{"formula": "LuAgS2", "sg": "Pnma", "case": "(001) surface", "xc": "r²SCAN", "remark": "perhaps lowered by a distortion", "specific surface energy [J m-2]": 0.6}
{"formula": "Ca6HgZn14Sb14", "sg": "P-3", "case": "treated as non-magnetic", "xc": "HSEsol", "ρ [g/cm³]": 5.86}
{"formula": "Pt4Cu2ZnAl (112)", "sg": "P4/mmm", "xc": "r²SCAN", "adsorption energy of intact H2O (r²SCAN) [eV]": -0.70}
{"formula": "Ti3Cd2B4", "sg": "P-3m1", "xc": "r²SCAN+rVV10", "mean atomic volume [Å^3/atom]": 12}